Simulation summary

When a vacancy of Sc in cubic Sc2O3 (Ia-3) (on the Sc site with 6 O neighbours at a mean 2.12 Å, net spin 1 μB at charge +2 and 0 μB at charge +1) is calculated with DD-r2SCAN (remark: the same atoms are lower as another defect; the spin is unsure; may be a broken-symmetry spin state), the ΔQ (+2/+1) is 2.08 amu^½ Å and the maximum ionic displacement between the +2 and +1 charge states is 0.18 Å.
We ran DD-r2SCAN on the H–O complex (H_i–O_As) in zinc-blende gallium arsenide (#216) (net spin 0 μB at charge +2 and 1 μB at charge +1) (remark: one charge is never the lowest (negative U)) and found that its ΔQ (+2/+1) is 4.48 amu^½ Å and its maximum ionic displacement between the +2 and +1 charge states is 0.83 Å.
When the vacancy–Si complex (V_O–Si_Hf) in ordered Hf0.5Zr0.5O2 (#7) (on the O site with 2 Hf + 1 Zr neighbours at a mean 2.11 Å, net spin 0 μB at charge 0 and 1 μB at charge -1, in a metastable form at charge -1) is calculated with DD-r2SCAN (remark: it has rearranged away from the named sites), the ΔQ (0/-1) is 2.02 amu^½ Å and the maximum ionic displacement between the 0 and -1 charge states is 0.18 Å.
We ran DD-r2SCAN on a substitutional S atom (S_C) in C (carbon) (#227) (net spin 1 μB at charge +1 and 0 μB at charge 0) and found that its ΔQ (+1/0) is 1.78 amu^½ Å and its maximum ionic displacement between the +1 and 0 charge states is 0.18 Å.
We ran HISS on the vacancy–Sc complex (V_Si–Sc_Si) in 4H-silicon carbide (on the quasi-cubic site of Si and the quasi-cubic site of Si, net spin 2 μB at charge -1 and 3 μB at charge -2, in a metastable form at charge -2) (remark: the same atoms are lower as another defect; the spin is unsure; the pair isn't bound at some charges) and found that its ΔQ (-1/-2) is 3.88 amu^½ Å and its maximum ionic displacement between the -1 and -2 charge states is 0.67 Å.
We ran HSE06+D3(BJ) on an O vacancy near the interface of amorphous HfO2 on monolayer WSe2 (4.6 Å into the amorphous HfO2 from interface 1, at a site bonded to 4 Hf) (remark: one site in one model; a lower structure may be missing; this method missed its lab check; includes rebonding) and found that its ΔQ (+2/0) is 17.6 amu^½ Å.
We ran r²SCAN on Si on Hf's site in HfSiO4 (I41/amd) (net spin 0 μB at charge 0 and 1 μB at charge -1) and found that its ΔQ (0/-1) is 5.98 amu^½ Å and its maximum ionic displacement between the 0 and -1 charge states is 0.55 Å.
We ran DD-r2SCAN on Cr on the Si site (Cr_Si) in sinoite (disilicon dinitride oxide) (net spin 1 μB at charge +1 and 2 μB at charge 0) and found that its ΔQ (+1/0) is 1.13 amu^½ Å and its maximum ionic displacement between the +1 and 0 charge states is 0.11 Å.
We ran HISS on Co on the La site (Co_La) in A-type lanthanum oxide (net spin 4 μB at charge 0 and 3 μB at charge -1) and found that its ΔQ (0/-1) is 2.34 amu^½ Å and its maximum ionic displacement between the 0 and -1 charge states is 0.16 Å.
We ran DD-r2SCAN on the H–vacancy complex (H_i–V_N) in β-silicon nitride (#176) (on the N site with 3 Si neighbours at a mean 1.73 Å, net spin 1 μB at charge +1 and 0 μB at charge 0, in a metastable form at charge +1) (remark: one charge is never the lowest (negative U)) and found that its ΔQ (+1/0) is 2.86 amu^½ Å and its maximum ionic displacement between the +1 and 0 charge states is 0.35 Å.
We ran HSE on interstitial O at the interfaces of SiO2 with both polar surfaces of 4H-SiC (7.2 Å into the 4H-SiC from interface 1, the Si face, (0001), of 4H-SiC against SiO2, bonded to 1 C + 2 Si at charge +2, bonded to 4 Si at charge -2) (remark: one site in one model; one charge is only metastable; this method missed its lab check; includes rebonding) and found that its ΔQ (0/-1) is 7.4 amu^½ Å.
We ran HISS on a native O interstitial (O_i) in β-gallium oxide (net spin 1 μB at charge +1 and 0 μB at charge 0) and found that its ΔQ (+1/0) is 3.29 amu^½ Å and its maximum ionic displacement between the +1 and 0 charge states is 0.37 Å.
When Mn on Zr's site in monoclinic ZrO2 (P21/c) (net spin 4 μB at charge +1 and 3 μB at charge 0) is calculated with DD-r2SCAN (remark: the spin is unsure), the ΔQ (+1/0) is 2.75 amu^½ Å and the maximum ionic displacement between the +1 and 0 charge states is 0.19 Å.
When the vacancy–Sn complex (V_Zn–Sn_Ga) in InGaZnO4 (IGZO) (#10) (with its cations ordered, net spin 1 μB at charge +2 and 0 μB at charge +1) is calculated with DD-r2SCAN (remark: one charge is never the lowest (negative U)), the ΔQ (+2/+1) is 3.19 amu^½ Å and the maximum ionic displacement between the +2 and +1 charge states is 0.29 Å.
When Be on Ga's site next to F on N's site in wurtzite GaN (P63mc) (net spin 1 μB at charge 0 and 0 μB at charge -1) is calculated with r²SCAN (remark: one charge is never the lowest (negative U)), the ΔQ (0/-1) is 3.57 amu^½ Å and the maximum ionic displacement between the 0 and -1 charge states is 0.30 Å.
We ran HSE on the O interstitial near the Al2O3/4H-SiC(0001) interface (5.2 Å into the amorphous Al2O3 from interface 2, the C face, (000-1), of 4H-SiC against Al2O3, bonded to 2 Al at charge 0, bonded to 3 Al at charge -2) (remark: one site in one model; a metastable level; the defect moves or rebonds away from this site; this method missed its lab check; includes rebonding) and found that its ΔQ (0/-1) is 12.7 amu^½ Å.